DFT results

Calculations on monoclinic Zr₆Al₂GaC₃ (space group C2/m) ((001) plane strained biaxially by -3%) with r²SCAN yield a length of lattice vector a of 5.580 angstrom, a unit-cell edge length b of 9.663 angstrom, a unit-cell edge length c of 7.559 angstrom, a calculated density of 5.943 g/cc, a mean nearest-neighbor separation of 2.451 angstrom and a shortest Zr–neighbor distance in the first coordination shell of 2.266 angstrom.